Simulation summary

* LaO3 in No. 63: r2SCAN (remark: the magnetic order is undecided) net magnetic moment μ 0.00 μB/atom
* AlLiO4V2 in No. 10: r2SCAN+U net magnetic moment μ 0.00 μB/atom
* CaMnTiN3 in Cc: r2SCAN net magnetic moment μ 0.67 μB/atom
* As6Ba4BiMn6Sb in No. 71: r2SCAN net magnetic moment μ 0.00 μB/atom
* N5Ta3 in No. 63: r2SCANh net magnetic moment μ 0.00 μB/atom
* YMnTe3 in C2/m: r2SCAN+rVV10 (remark: the magnetic order is undecided) net magnetic moment μ 0.00 μB/atom
* BiO7Ru2 in No. 24: r2SCAN net magnetic moment μ 0.00 μB/atom
* CaBi2ZrS6 in P21/c: r2SCAN net magnetic moment μ 0.00 μB/atom
* Fe8Sc4V2Zr in No. 88: r2SCAN net magnetic moment μ 0.65 μB/atom
* BaO7W2 in No. 15: r2SCAN net magnetic moment μ 0.00 μB/atom
* LiIr2H6 in Fm-3m: r2SCAN net magnetic moment μ 0.00 μB/atom
* MgCdSi in P4/nmm: r2SCAN net magnetic moment μ 0.00 μB/atom
* InO2Ta in No. 194: r2SCAN net magnetic moment μ 0.00 μB/atom
* HfInTe5Y in No. 2: r2SCAN+rVV10 net magnetic moment μ 0.00 μB/atom
* Br5Ga3 in No. 123: r2SCAN+rVV10 net magnetic moment μ 0.00 μB/atom
* Be2InSi2N5 in P63mc: r2SCAN net magnetic moment μ 0.00 μB/atom
* CaMn3Sc5 in No. 2: r2SCAN net magnetic moment μ 0.00 μB/atom
* Ba2Mn2ZnAs2Te2 in P-4m2: r2SCAN+rVV10 net magnetic moment μ 0.00 μB/atom
* CuO3Si in No. 55: r2SCAN+U (remark: the magnetic order is undecided) net magnetic moment μ 0.00 μB/atom
* BiCGaO5 in No. 62: r2SCAN net magnetic moment μ 0.00 μB/atom
* Ti10NbW3N14 in P1: r2SCAN net magnetic moment μ 0.00 μB/atom
* FSbSr2 in No. 64: r2SCAN net magnetic moment μ 0.00 μB/atom
* Pt2Se in No. 63: r2SCAN+rVV10 net magnetic moment μ 0.00 μB/atom
* Rb2K2ZrPo4 in P23: r2SCAN net magnetic moment μ 0.00 μB/atom
* CoMgS2 in No. 33: r2SCAN+rVV10 net magnetic moment μ 0.00 μB/atom
* Li3NbO4 in No. 91: r2SCAN net magnetic moment μ 0.00 μB/atom
* CrIr2Ag in P4/mmm: r2SCAN net magnetic moment μ 0.14 μB/atom
* La2Te5V in No. 123: r2SCAN+rVV10 net magnetic moment μ 0.00 μB/atom
* HfLa2LiO9TiY in No. 2: r2SCAN net magnetic moment μ 0.00 μB/atom
* Cu5Fe3 in No. 12: r2SCAN (remark: the magnetic order is undecided) net magnetic moment μ 0.00 μB/atom
* Ru2VO7 in P42/mmc: r2SCAN+rVV10 net magnetic moment μ 0.00 μB/atom
* Cu3GeO5 in No. 10: r2SCAN (remark: the magnetic order is undecided) net magnetic moment μ 0.00 μB/atom